crystal  symmetry  case  functional  mean bond length d_C–Ga from the defect C to its 3 nearest Ga atoms (64-atom host supercell, 1×1×1 k-mesh) [Å]
zinc-blende GaAs  #216  carbon-tin pair (C$_{As}$–Sn$_{Ga}$), charge state 0, C_3v symmetry  PBEsol at r2SCAN's lattice  2.053